First-principles data

formula & symmetry & case & method & remark & result \\
\hline
RuO$_{2}$ (ruthenium dioxide) & P4$_{2}$/mnm, #136 & F at an interstitial site (F$_{\mathrm{i}}$), P_F$_{2}$ = 1 bar, solid solution only, compounds not considered & RPBE on rescaled r²SCAN geometries & not checked against measurements; run without spin, though r2SCAN would give the crystal moments & log10 of the fluorine solubility (atoms per host atom) at 100 °C -34.7; log10 of the fluorine solubility (atoms per host atom) at 400 °C -20.9; log10 of the fluorine solubility (atoms per host atom) at 800 °C -14.4 \\
the aqueous cleavage of the Sn-O bond of Sn(OH)3-OIn(OH)2(H2O) (a cluster model of an oxide of In, Ga, Zn or Sn, such as IGZO or ITO) by water & - & 3 further explicit waters, in pure water, hydrolysis & ωB97M-V/C-PCM//B3LYP-D4 & this method missed its lab check; includes the metal's uptake of water; the metal may hold too few waters; forms with a further bridge, which can be much lower, were left out & ΔG(separated reactants → TS) at 25 °C for Sn–O rupture -64.5 kJ/mol; ΔG of the product complex vs. separated reactants (25 °C) -73.0 kJ/mol \\
MgZnO$_{2}$ & Pmc2$_{1}$, #26 & Ga-on-Zn substitution (Ga$_{\mathrm{Zn}}$), ordered alloy, elemental reference states for all atomic chemical potentials & HSE06 & not checked against measurements & E$_{form}$ (E$_{F}$ at midgap) -1.68 eV; defect charge state q (E$_{F}$ at midgap) 1 e; defect formation energy ΔH$_{D}$,q (q = +1, E$_{F}$ = E$_{V}$) -3.62 eV \\
GaN (gallium nitride) & - & complex of a Ca-on-Ga substitution and a Sc-on-Ga substitution (Ca$_{\mathrm{Ga}}$–Sc$_{\mathrm{Ga}}$), charge +1, spin 1, about Cs symmetry, nucleus: Ca with 5 N at 2.20 to 2.92 Å, part of the defect, 2.25 Å from the atom with the most spin & DD-PBE0 on HSE06 geometries & - & C$_{Q}$(⁴³Ca) -3.02 MHz; spin density integrated over the atom's Voronoi cell 0.083 electrons \\